When the third transition state in the aqueous cleavage of the Mo-O bond of MoO2(OH)-OMoO2OH (a cluster model of MoO3) by H2SO4 (3 further explicit waters, etchant at 1 mol/L, its parts already together, a path on which the metal first binds the new group; at this point: Mo-O breaks) is calculated with ωB97M-V/SMD//B3LYP-D4, the bond order (Wiberg) of the Mo–O linkage to the departing fragment is 0.06, the IAO net charge q(Mo) of the central atom is 1.90 e and the IAO-derived partial atomic charge on the O being displaced is -0.77 e.